DFT results

formula, symmetry, theory, remark, highest optical phonon frequency at Γ [1/cm]
Ti2HfN2, "Immm, No. 71", HISS, without LO-TO splitting, 641
Sn2GeSi9, "P3m1, No. 156", HSE06, without LO-TO splitting, 491
Mo3Nb, "P4/mmm, No. 123", PET-OMAD-S (machine-learned potential), without LO-TO splitting, 242
rubidium niobate, "R3m, No. 160", r2SCAN, without LO-TO splitting, 609